Calculated properties

Within PBEsol, H in fcc Ir at the Σ = 11 symmetric tilt boundary, GB plane (113), rotation axis [1-10] (1 solute atom per 0.86 nm²) (remark: the same calculation in r2SCAN missed its lab check) is found to have a segregation energy from interstitial solution in bulk iridium to the energetically most favourable site (negative if bound) of -0.38 eV.

B at the coincidence interface of Ir(111) with N-terminated TiN(111) (one solute atom per 1.02 nm², matched at 16:13 surface cells, rotated by 13.9°, TiN strained by 0.8% and 0.8%) was studied in RPBE (remark: not checked against measurements; an idealized interface, with no sites tried inside the TiN), where its segregation energy from interstitial solution in bulk iridium to the energetically most favourable site (negative if bound) equals -1.47 eV.